Simulation summary

1. InGaTe3 [Cc]: r2SCAN with spin-orbit coupling r²SCAN spin-splitting energy ΔE at the CBM 22 meV, valley splitting energy at the top of the valence band with the r2SCAN meta-GGA 0.000 meV